DFT results

| Compound | Space group | Case | Method | Atomic volume [Å^3/atom] |
|---|---|---|---|---|
| TaCo2Al5 | I4/mmm, #139 | at 6 GPa | r²SCAN | 13.0 |
| BaSiCl6 | Fm-3m, #225 | - | LDA | 33.8 |